* CsAuC2 [P4/mmm], (110) surface, 13.4 Å film: HSE06 E_vac − E_CBM 2.36 eV
* Sc2BiTe [R3m]: HSE03 electronic DOS in a window of about ±0.4 eV centered on the Fermi energy 0.533 states/eV per atom
* triclinic In₅AlAs₄Sb₂ [P1], Sb-site Sn (next to 1 Al and 3 In), 1 in every 4 substituted: r2SCAN energy of substitution 0.99 eV
* MAX-phase Ti₂GaN (10-10) surface, slab thickness = 5.2 Å: PBEsol electronic DOS in a window of about ±0.2 eV centered on the Fermi energy 0.738 states/eV per atom
* monoclinic TaNO (001) surface [C2/m], slab thickness = 12.8 Å: SevenNet-l3i5 (machine-learned potential) surface energy γ 1.09 J m⁻²
* MgC₂, (110)-cut slab, about 14 Å thick, with silicon in place of the outermost carbon: r2SCAN ionization energy 5.66 eV
* tetragonal MgRh₄Zn₂In [P4/mmm], neutral In-on-Zn antisite defect (site 2 of 2), relative to the pure elements, supercell of 32 atoms: HSE06 (remark: doubtful: it includes the strain energy of another functional's geometry) energy of formation -0.47 eV
* cubic CuBC₄N₄ [P-43m]: HSE06 volume per atom 16.1 Å3/atom